Compound  Symmetry  Functional  Volume [Å³/atom]
Li2TlLuO4  I-4m2  DFT-r2SCAN  11.8
HfNiRh6  P4/mmm  DFT-r2SCAN  14.1